| crystal | space group | case | theory | remark | average volume per atom [Å³/atom] |
|---|---|---|---|---|---|
| WRu3Al2 | P4/mmm | +2% biaxial strain in the (100) plane | PET-OMat-S (machine-learned potential) | - | 14.4 |
| Ga2AlAs3 | I-4m2 | - | PBEsol+D3(BJ) | - | 22.4 |
| In4Sb3P | Cm | - | BEEF-vdW | - | 34.6 |
| CdMg5S5Se | P3m1 | - | LDA | - | 23.2 |
| Al2SnSe | I-42d | - | r²SCAN | - | 26.9 |
| Co2Ni3Ag | P4/mmm | -1.5% isotropic strain within the (001) plane | SevenNet-0 (machine-learned potential) | - | 12.0 |
| CdZn3Se3Te | P3m1 | under uniaxial strain of +1.5% in the [11-20] direction | PBEsol+U | - | 25.3 |
| InAl3P3Sb | R3m | - | LDA | - | 23.1 |
| CoPt3O6 | Cmmm | under 8 GPa | SevenNet-0 (machine-learned potential) | not the ground state | 11.1 |
| SrZn4S5 | C2/m | - | PBEsol | - | 18.1 |
| HgSbP | P3m1 | - | r²SCAN+rVV10 | - | 28.3 |
| Zn4SSe3 | Cm | - | PET-OMAD-S (machine-learned potential) | - | 21.5 |